compound & space group & method & remark & alloy formation enthalpy from the P63/mmc parent compounds Na$_2$CO$_3$ and Li$_2$CO$_3$ [meV/atom] \\
\hline
hexagonal ordered Na$_{1.5}$Li$_{0.5}$CO$_3$ & P$\bar{6}$m2 & SevenNet-l3i5+D3(BJ) (machine-learned potential) & doubtful: the cell and its end members may not have kept one structure & 41.75 \\